Simulation summary

| Compound | Case | Method | Remark | Result |
|---|---|---|---|---|
| SiH3OC(CH3)(CHC(CH3)(O)) on NiSi(111), mixed Ni/Si termination | - | RPBE//rev-vdW-DF2 | the same calculation in rev-vdW-DF2 missed its lab check; a lower, chelated state may have been missed | Ead (negative = bound) -0.35 eV; energy of formation from CH4(g), H2O(g), SiH4(g) and H2(g) 5.85 eV |
| amorphous Si3N4 with 4.3 NH2 and 4.3 NH per nm² | etch step (*N)3SiF + H2O(g) → (*N)2SiF(OH) + *NH (H2O breaking the Si-N back bond), at a site where one Si atom starts bonded to F at 1.59, N at 1.73, N at 1.76, N at 1.78 Å, 1.16 nm² cell | transition-state theory on HSE06-D3(BJ)//r²SCAN+rVV10 | r2SCAN+rVV10 missed its lab check on barriers; its edge-sharing tetrahedra may be unusually reactive; one patch of a glass that a learned potential made; one site of one small amorphous model; the surface is metastable, as it has a lower form | log10 of the gas-surface reaction rate per open site in s⁻¹ at 1 Torr and 25 °C, gas phase as the initial state -5.5; log10 of the gas-surface reaction rate per open site in s⁻¹ at 1 Torr and 250 °C, gas phase as the initial state -2.6; log10 of the gas-surface reaction rate per open site in s⁻¹ at 1 Torr and 600 °C, gas phase as the initial state -0.9; log10 of the rate constant (s⁻¹) from the adsorbed state at 25 °C -5.0; log10 of the rate constant (s⁻¹) from the adsorbed state at 250 °C 2.1; log10 of the rate constant (s⁻¹) from the adsorbed state at 600 °C 5.7 |
| In-Ga-Zn oxide (amorphous, 1:3:6 metal atomic ratio) | O atom (bonded to 2 Ga and 1 Zn at 1.82 to 2.01 Å), defect-free, quenched sample 3 | r²SCAN with semicore states | such values missed their lab check; a learned potential made the glass | oxygen-17 quadrupolar coupling C_Q 4.78 MHz |
| dissociative electron attachment to gas-phase Mo(SiH3)F5 yielding Mo(SiH3)F4⁻ + F | - | ωB97M-V//ωB97X-D3(BJ) | not checked against measurements | minimum energy thermochemically required for the reaction at 0 K 0.16 eV |
| reaction Ru(C2H5)Cp(CO)2* → Ru(C2H5)Cp(CO)* + CO* on Ru(10-15) | - | harmonic transition-state theory on rev-vdW-DF2 | this method missed its lab check on barriers | log10 of the forward rate constant in s⁻¹ at 200 °C 9.2; log10 of the forward rate constant in s⁻¹ at 300 °C 9.8; log10 of the forward rate constant in s⁻¹ at 400 °C 10.3; log10 of the reverse rate constant in s⁻¹ at 300 °C, per site at unit coverages -6.8; log10 of the probability of reaction per surface impingement from the gas at 300 °C 0.0 |
| the reaction BHOC(CH3)(CHC(CH3)(O))* → acac* + BH* on Mo(321) | acac: acetylacetonate | RPBE//rev-vdW-DF2 | not checked against measurements | reaction energy with each species adsorbed separately -0.19 eV |
| the reaction CH2CHC* → CHCHC* + H* on Si-terminated C54-TiSi2(111) | - | harmonic transition-state theory on r²SCAN+rVV10//rev-vdW-DF2 | the same calculation in rev-vdW-DF2 missed its lab check on barriers | log10 of the forward rate constant in s⁻¹ at 200 °C 4.7; log10 of the forward rate constant in s⁻¹ at 300 °C 6.2; log10 of the forward rate constant in s⁻¹ at 400 °C 7.2; log10 of the reverse rate constant in s⁻¹ at 300 °C, per site at unit coverages 5.2 |
| gaseous SiCl2(NH2)2⁺ | doublet, cation of: diaminodichlorosilane | ωB97X-D3(BJ) | - | silicon–chlorine distance (centre to ligand) 1.980 angstrom; silicon–nitrogen distance (centre to ligand) 1.737 angstrom; Cl–Si–Cl valence angle 118 °; θ(Cl–Si–N) 111 °; N–Si–N valence angle 93 ° |
| P42/nmc-phase HfO2 (tetragonal) | stress-free | PBEsol | the same calculation in r2SCAN+rVV10 missed its lab check | energy relative to the polar orthorhombic Pca2_1 phase 75.3 meV per formula unit |
| In-Ga-Zn oxide (amorphous, 2:1:1 metal atomic ratio) | In atom (bonded to 5 O at 2.02 to 2.40 Å), defect-free, quenched sample 7 | r²SCAN with semicore states | such values missed their lab check, which had only other elements; a learned potential made the glass | ¹¹⁵In quadrupolar coupling constant C_Q -365 MHz |
| baddeleyite (ZrO2) | H_i-H_i complex, charge -1, spin 1/2, about C1 symmetry, nucleus: Zr with 7 O at 2.08 to 2.26 Å, 3.24 Å from the atom with the most spin | HSE06 | not checked against measurements; this charge is never the stable one | ⁹¹Zr nuclear quadrupole coupling constant (NQCC) -13.6 MHz; ηQ 0.11 |
| single Ti atom on free-standing monolayer 1H-WS2 with a V_WS3 vacancy complex (one W and three neighbouring S, cut from the upper face) | - | RPBE on r²SCAN+rVV10 geometries | not checked against measurements; leaving the opening costs more; this method shows no barrier at that structure | permeation barrier through the sheet from the upper side, relative to the adsorption site where the atom lands -0.03 eV |